Calculated properties

* silicon-doped germanium (Fd-3m) with a substitutional dopant concentration of 8.1×10²⁰ cm⁻³ (1.85 at.%), periodic array of neutral dopants, at the undoped r2SCAN lattice, site symmetry -43m: r2SCAN (remark: not checked against measurements) average Si nearest-neighbor distance 2.422 Å, displacement Δr of Si relative to the host lattice site 0.00 Å, average nearest-neighbor distance of the replaced atom in the undoped crystal 2.458 Å
* InGaZnO4 in the R3m structure with 25% Si occupancy of the Ga positions (dopant density 3.1×10²¹ cm⁻³), crystal with Ga and Zn in separate layers, periodic array of neutral dopants, at the undoped r2SCAN lattice, site symmetry 3m: r2SCAN (remark: not checked against measurements) average Si nearest-neighbor distance 1.760 Å, minimum nearest-neighbour distance of Si 1.708 Å, maximum Si–ligand bond length 1.856 Å, displacement Δr of Si relative to the host lattice site 0.02 Å, average nearest-neighbor distance of the replaced atom in the undoped crystal 1.932 Å
* β-Ga2O3 (C2/m) with Si on 8.33% of the Ga sites (3.2×10²¹ cm⁻³), periodic array of neutral dopants, site beside 4 O, at the undoped r2SCAN lattice, site symmetry m: r2SCAN (remark: not checked against measurements) average Si nearest-neighbor distance 1.660 Å, minimum nearest-neighbour distance of Si 1.654 Å, maximum Si–ligand bond length 1.672 Å, displacement Δr of Si relative to the host lattice site 0.02 Å, average nearest-neighbor distance of the replaced atom in the undoped crystal 1.847 Å